DFT results

| compound | space group | system | theory | remark | result |
|---|---|---|---|---|---|
| TaPdZn2 | P4/mmm | (110) surface, 10.1 Å film | optB86b-vdW | - | density of states within about 0.2 eV of the Fermi energy 0.603 states/eV per atom |
| Ti2CuAl4 | No. 160 | (11-20) facet, 4.2 Å slab | DFT (PBEsol) | doubtful: the cells may differ in a second way, such as a distortion that only some of them made, so their differences needn't come from the stated change | density of states within about 0.2 eV of the Fermi energy 1.020 states/eV per atom |
| TaRh2Al | No. 123 | (110) facet, 6.1 Å slab | hybrid DFT (HSE06) | doubtful | density of states within about 0.2 eV of the Fermi energy 0.444 states/eV per atom |
| ordered Mg0.25Zn0.75Rh | No. 166 | (11-20) facet, 6.4 Å slab | DFT (PBEsol) | - | density of states within about 0.2 eV of the Fermi energy 0.964 states/eV per atom |
| Sc6Au5Ag | - | thin film exposing the (010) face, thickness ≈ 7 Å, indexed as {110} in the underlying cubic cell, Cu substituted for the outermost Au | DFT (r2SCAN) | doubtful | density of states within about 0.2 eV of the Fermi energy 0.942 states/eV per atom |
| Mn3Ge | P63/mmc | (10-11) surface, 15.0 Å film | HISS | - | density of states within about 0.2 eV of the Fermi energy 0.376 states/eV per atom; spin polarization P close to the Fermi level -22.94 %; maximum local spin moment 3.964 μ_B |
| Sr2Ni3 | P-3m1 | (11-20) surface, 8.1 Å film | r²SCAN+rVV10 | - | density of states within about 0.2 eV of the Fermi energy 1.142 states/eV per atom |
| BaVNiP2 | No. 119 | - | DFT (r2SCAN) | - | density of states within about 0.2 eV of the Fermi energy 0.339 states/eV per atom; spin polarization P close to the Fermi level 54.11 %; G_VRH 44.74 GPa; VRH-averaged elastic modulus E 112.7 GPa; elastic modulus C11 155.3 GPa; elastic modulus C12 42.01 GPa |
| PtPd5 | No. 12 | (010) facet, 16.5 Å slab | DFT (PBEsol) | - | density of states within about 0.2 eV of the Fermi energy 2.163 states/eV per atom |
| Zr3As2 | No. 62 | (100) facet, 10.5 Å slab | DFT (PBEsol) | - | density of states within about 0.2 eV of the Fermi energy 0.865 states/eV per atom |
| MgZr3Ti2 | No. 123 | (110) facet, 8.5 Å slab | DFT (PBEsol) | - | density of states within about 0.2 eV of the Fermi energy 1.446 states/eV per atom |
| BaRuZnP | - | thin film exposing the (100) face, ~8 Å thick, indexed on the ordered crystal's axes, outermost Ru replaced by Os | DFT (PBEsol) | - | density of states within about 0.2 eV of the Fermi energy 0.557 states/eV per atom |